First-principles data

Within PBEsol, the band of the rock of CH3 bonded to N (mixed with the antisymmetric N-C stretch of CH3 bonded to N; the 2nd highest in wavenumber of 3 such; 8 modes per cell) at the reacting site before the step O-Mo(NMe2)3* → O-MoH(NMe2)2* + MeN=CH2 (earlier: Mo(NMe2)4 binds at O-H and loses NMe2 as HNMe2) on α-cristobalite SiO2(101) with 4.9 single silanols per nm² (1.6 nm² cell) (remark: not checked against measurements) is found to have a surface-normal component of the infrared intensity per cell of 38 km/mol.
Within r2SCAN+rVV10, the band of the symmetric B-H stretch of BH2 bonded to Si (one mode per cell) at the reacting site after the step BH3(g) → BH2* + H* (at an adatom and the nearest rest atom (bare Si and bare Si)) on clean Si(111) 2×2 adatom reconstruction (computational cell 1.5 nm² in area) (remark: not checked against measurements; the product may have lower forms) is found to have a surface-normal component of the infrared intensity per cell of 22 km/mol.